Formula & Symmetry & Functional & Electronic heat capacity coefficient γ$_{el}$ [mJ/(mol K²)] \\
\hline
LiMg2Zr & P-6m2 & PBEsol with the coupling to phonons & 8.85 \\
BaPt & #194 & PBEsol with the coupling to phonons & 1.18 \\
Lu$_{2}$Hf$_{2}$TaAg$_{3}$ & #123 & PBEsol with the coupling to phonons & 24.25 \\
Sr$_{2}$CuGa & #160 & PBEsol with the coupling to phonons & 11.36 \\